Calculated properties

formula	space group	method	result
LaCu₂GaGe	P4/nmm	DFT (r2SCAN)	EFG tensor eigenvalue V_zz for La 6.07 ×10²¹ V/m²; (V_xx − V_yy)/V_zz at the La site 0.00; magnitude of the La quadrupole coupling constant 30.2 MHz; highest NQR transition frequency for La 6.48 MHz; EFG tensor eigenvalue V_zz for Ga -5.86 ×10²¹ V/m²; (V_xx − V_yy)/V_zz at the Ga site 0.00
WN₂	Fd3̄m	DFT (r2SCAN)	EFG tensor eigenvalue V_zz for W 0.00 ×10²¹ V/m²; EFG tensor eigenvalue V_zz for N -0.76 ×10²¹ V/m²; (V_xx − V_yy)/V_zz at the N site 0.00; magnitude of the N quadrupole coupling constant 0.374 MHz; highest NQR transition frequency for N 0.280 MHz
MnFe5	Cm	DFT (r2SCAN)	EFG tensor eigenvalue V_zz for Mn 2.99 ×10²¹ V/m²; (V_xx − V_yy)/V_zz at the Mn site 0.45; magnitude of the Mn quadrupole coupling constant 23.8 MHz; highest NQR transition frequency for Mn 6.89 MHz
K₃CuF₇	P4/mbm	DFT (r2SCAN)	EFG tensor eigenvalue V_zz for Cu 11.1 ×10²¹ V/m²; (V_xx − V_yy)/V_zz at the Cu site 0.06; magnitude of the Cu quadrupole coupling constant 58.9 MHz; highest NQR transition frequency for Cu 29.5 MHz
CrFe₂Ni₉	P4/mmm	DFT (r2SCAN)	EFG tensor eigenvalue V_zz for Cr -0.72 ×10²¹ V/m²; (V_xx − V_yy)/V_zz at the Cr site 0.00; magnitude of the Cr quadrupole coupling constant 2.60 MHz; highest NQR transition frequency for Cr 1.30 MHz; EFG tensor eigenvalue V_zz for Fe -0.02 ×10²¹ V/m²
CH₂N₄O	P4₁2₁2	r2SCAN+rVV10	EFG tensor eigenvalue V_zz for O 12.9 ×10²¹ V/m²; (V_xx − V_yy)/V_zz at the O site 0.68; magnitude of the O quadrupole coupling constant 7.98 MHz; highest NQR transition frequency for O 2.23 MHz
LaFe₉Al₄	I4/mcm	DFT (r2SCAN)	EFG tensor eigenvalue V_zz for La -7.13 ×10²¹ V/m²; (V_xx − V_yy)/V_zz at the La site 0.00; magnitude of the La quadrupole coupling constant 35.5 MHz; highest NQR transition frequency for La 7.61 MHz; EFG tensor eigenvalue V_zz for Al -1.79 ×10²¹ V/m²; (V_xx − V_yy)/V_zz at the Al site 0.09
C₇H₆AgF₃N₄O₃S	P2₁	r2SCAN+rVV10	EFG tensor eigenvalue V_zz for Ag -23.5 ×10²¹ V/m²; (V_xx − V_yy)/V_zz at the Ag site 0.05; EFG tensor eigenvalue V_zz for S 2.83 ×10²¹ V/m²; (V_xx − V_yy)/V_zz at the S site 0.14; magnitude of the S quadrupole coupling constant 4.75 MHz; highest NQR transition frequency for S 2.38 MHz
Ir3Te4Se2	C2/m	DFT (r2SCAN)	EFG tensor eigenvalue V_zz for Se 5.07 ×10²¹ V/m²; (V_xx − V_yy)/V_zz at the Se site 0.72
LaYPt₄Sn₂	P6̄m2	DFT (r2SCAN)	EFG tensor eigenvalue V_zz for Sn 15.7 ×10²¹ V/m²; (V_xx − V_yy)/V_zz at the Sn site 0.00
Cs3KOs2O8	P-3m1	DFT (r2SCAN)	EFG tensor eigenvalue V_zz for K -1.41 ×10²¹ V/m²; (V_xx − V_yy)/V_zz at the K site 0.00; magnitude of the K quadrupole coupling constant 2.06 MHz; highest NQR transition frequency for K 1.03 MHz
Ca₃Pd₂In₃	P6̄2m	DFT (r2SCAN)	EFG tensor eigenvalue V_zz for Ca 1.72 ×10²¹ V/m²; (V_xx − V_yy)/V_zz at the Ca site 0.54; magnitude of the Ca quadrupole coupling constant 1.70 MHz; highest NQR transition frequency for Ca 0.353 MHz; EFG tensor eigenvalue V_zz for Pd 11.7 ×10²¹ V/m²; (V_xx − V_yy)/V_zz at the Pd site 0.00